Zr2Ni2Cu5 [C2/m] by DFT (r2SCAN) => density ρ 8.51 g cm⁻³, signed distance to the hull of all other phases (positive above) 4 meV per atom, atomization energy per atom 4.71 eV/atom, DOS at E_F 0.59 per eV per atom
CsZn3I7 [P3m1] by r2SCAN+rVV10 => density ρ 4.76 g cm⁻³, signed distance to the hull of all other phases (positive above) 40 meV per atom, atomization energy per atom 2.31 eV/atom
V5S9 [Pnma] by DFT (r2SCAN) => density ρ 3.48 g cm⁻³, signed distance to the hull of all other phases (positive above) 36 meV per atom, atomization energy per atom 4.65 eV/atom, DOS at E_F 0.28 per eV per atom
Na3Mg4CdOF11 [Pm] by r2SCAN+rVV10 => density ρ 3.78 g cm⁻³, signed distance to the hull of all other phases (positive above) 58 meV per atom, atomization energy per atom 4.55 eV/atom
PbTiGeO6 [P21/c] by r2SCAN+rVV10 => density ρ 7.25 g cm⁻³, signed distance to the hull of all other phases (positive above) 34 meV per atom, atomization energy per atom 5.32 eV/atom
PtGe2 [Pa-3] by DFT (r2SCAN) => density ρ 10.11 g cm⁻³, signed distance to the hull of all other phases (positive above) 111 meV per atom, atomization energy per atom 4.70 eV/atom, DOS at E_F 0.50 per eV per atom
Ba5Ru2O9I2 [P6_3/mmc] by r2SCAN+rVV10 => density ρ 5.39 g cm⁻³, signed distance to the hull of all other phases (positive above) -26 meV per atom, atomization energy per atom 5.27 eV/atom
Rb2CaHfO4 [P2/c] by DFT (r2SCAN) => density ρ 5.88 g cm⁻³, signed distance to the hull of all other phases (positive above) 17 meV per atom, atomization energy per atom 5.48 eV/atom
ThPd4Pt8 [I4/mmm] by DFT (r2SCAN) => density ρ 17.02 g cm⁻³, signed distance to the hull of all other phases (positive above) 141 meV per atom, atomization energy per atom 5.50 eV/atom, DOS at E_F 1.12 per eV per atom
1T-MnSe2 [P-3m1] by DFT (r2SCAN) => density ρ 5.32 g cm⁻³, signed distance to the hull of all other phases (positive above) -30 meV per atom, atomization energy per atom 3.44 eV/atom, DOS at E_F 0.25 per eV per atom
Y5Al12GeN18 [Pm], treated as non-magnetic by r2SCANh => density ρ 4.15 g cm⁻³
LaMnSb2 [P4/nmm] by DFT (r2SCAN) => density ρ 6.78 g cm⁻³, signed distance to the hull of all other phases (positive above) 27 meV per atom, atomization energy per atom 3.92 eV/atom, DOS at E_F 0.22 per eV per atom